Simulation summary

Mo((CH₃)₃CN)2Cl₂* → Mo((CH₃)₃CN)Cl₂* + (CH₃)₃CN* over Mo(110) at 24.0 preadsorbed B per nm², in-plane cell area 1.75 nm² | rev-vdW-DF2 (remark: the barrier may be far too high, as the path may not begin at the reactant's lowest pose; the search may have missed a lower arrangement of the layer) | d(Mo–N) at the transition state for the bond being cleaved 3.23 Å | imaginary frequency of the transition state (magnitude, rigid slab) 127 cm-1 | net Bader charge on the adsorbate in the activated complex -0.52 e | ZPVE correction to the forward barrier height -0.12 eV